{"formula": "YLuO3", "sg": "Pnma, No. 62", "xc": "PBEsol", "hole effective mass (harmonic mean over directions) [m0]": 0.960}
{"formula": "Cu2HgGeSeS2Te", "sg": "Cm, No. 8", "case": "using the Cu2HgSiSeS2Te cell parameters", "xc": "LDA", "calculated bandgap [eV]": 0.00}
{"formula": "C4H12Br4FeAs", "sg": "F-43m, No. 216", "case": "strained +1.5% in shear between [001] and [110]", "xc": "revPBE0", "magnetic moment [Bohr magnetons per atom]": 0.23}
{"formula": "NbW8", "sg": "I4/mmm, No. 139", "xc": "MACE-MPA-0 (machine-learned potential)", "lowest zone-center optical phonon frequency (negative if imaginary) [cm-1]": 120.1}
{"formula": "TaIr3Al2", "sg": "P4/mmm, No. 123", "xc": "LDA", "volume [Å3/atom]": 13.8}
{"formula": "Sc3TiPd4", "sg": "I4/mmm, No. 139", "xc": "rMS-RPBEl", "calculated bandgap [eV]": 0.00}
{"formula": "Sr2AsBr", "sg": "R-3m, No. 166", "xc": "r2SCAN", "hole effective mass (harmonic mean over directions) [m0]": 0.703, "polycrystalline shear modulus in the Voigt-Reuss-Hill approximation [GPa]": 19.15, "Young's modulus E in the Hill approximation [GPa]": 47.46, "c11 [GPa]": 63.64, "c12 [GPa]": 18.27}
{"formula": "KHgNO3Cl2", "sg": "P6_3/mmc, No. 194", "xc": "SevenNet-l3i5 (machine-learned potential)", "volume [Å3/atom]": 21.3}
{"formula": "LaFeNb2O7Br", "sg": "P4/mmm, No. 123", "xc": "v2-sregTM", "calculated bandgap [eV]": 0.00}
{"formula": "MgBe3S3Se", "sg": "Pmm2", "xc": "r2SCAN", "volume [Å3/atom]": 17.0}
{"formula": "Lu4CSe3", "sg": "Cmmm", "case": "on the lattice of Lu4CS3", "xc": "PBEsol", "DOS within ~0.2 eV of EF [states/eV per atom]": 0.252}
{"formula": "Y4AlS3", "sg": "I4/mmm", "xc": "HSEsol", "calculated bandgap [eV]": 0.00}
{"formula": "C4H9NO2Se", "sg": "P-1, No. 2", "case": "P = 1.5 GPa", "xc": "r²SCAN+D3(BJ)", "length of lattice vector a [Å]": 5.086, "b [Å]": 5.414, "c [Å]": 11.12, "density [g/cm3]": 2.135, "mean distance to the closest neighbouring atom [Å]": 1.151, "shortest C–neighbor distance in the first coordination shell [Å]": 1.086}
{"formula": "YMnCoGe2", "sg": "I-4m2", "xc": "GAM", "remark": "doubtful", "formation energy per atom [eV/atom]": -0.30}
{"formula": "HgTiPt6", "sg": "P4/mmm", "xc": "PET-OMat-S (machine-learned potential)", "volume [Å3/atom]": 16.1}
{"formula": "NbCo3NiAg", "sg": "R3m", "xc": "HSE06", "DOS within ~0.4 eV of EF [states/eV per atom]": 0.495, "spin polarization near the Fermi level [%]": -36.70, "largest atomic spin magnetic moment [Bohr magnetons]": 1.939}
{"formula": "NaAgIn2Se4", "sg": "Fmm2, No. 42", "xc": "HSE06", "calculated bandgap [eV]": 1.37}
{"formula": "CrRhGa", "sg": "P3m1, No. 156", "xc": "PBEsol+DMFT", "max. long-lived d moment (PM state) [Bohr magnetons]": 3.803, "largest instantaneous d-shell magnetic moment [Bohr magnetons]": 3.983}
{"formula": "Ru5Ir", "sg": "P4/mmm, No. 123", "xc": "HLE17", "DOS within ~0.2 eV of EF [states/eV per atom]": 1.125}
{"formula": "Pb4ZnS5", "sg": "I4", "xc": "HSE06", "volume [Å3/atom]": 25.0}
{"formula": "HfWSnS6", "sg": "R-3, No. 148", "xc": "r²SCAN+rVV10", "volume [Å3/atom]": 21.9}
{"formula": "ordered In0.5Ga0.5Se0.5Te0.5", "sg": "P-6m2, No. 187", "xc": "r²SCAN+D3(BJ)", "volume [Å3/atom]": 29.8}
{"formula": "P2Te3", "sg": "C2/m", "xc": "r²SCAN+D3(BJ)", "volume [Å3/atom]": 25.9}
{"formula": "ordered Ga0.8Al0.2P", "sg": "I-4m2, No. 119", "xc": "GFN1-xTB (tight binding)", "remark": "without LO-TO splitting", "maximum zone-center phonon frequency (no LO-TO splitting) [cm-1]": 395}